Simulation summary

Task: estimate the HSE06 result for Ga on Sn's site next to Ta on Sn's site in rutile SnO2 (P42/mnm) (charge +1, spin 1/2, about Cs symmetry, nucleus: Sn with 6 O at 2.05 to 2.09 Å, 4.73 Å from the atom with the most spin, mean of 2 alike) (remark: the isotropic part lacks core polarization).
Answer: isotropic ¹¹⁹Sn hyperfine coupling constant A$_{iso}$ 19.6 MHz and ¹¹⁹Sn dipolar hyperfine coupling T (A∥ = a$_{iso}$ + 2T) -1.07 MHz